Simulation summary

compound & case & method & remark & transition level (0/−2) below E$_c$ [eV] \\
\hline
O interstitial defect in a low-density amorphous InGaZnO$_4$ network (5.24 g cm⁻³) & at a site where it rests at charge 0 as a peroxide ion, with O bonded to Ga at 1.91 Å, Ga at 1.95 Å, and O bonded to In at 2.17 Å & r²SCAN & a learned potential made the glass; not checked against measurements, and a related check on crystals missed; the RPA puts such levels lower in energy; one site in one model & 0.84 \\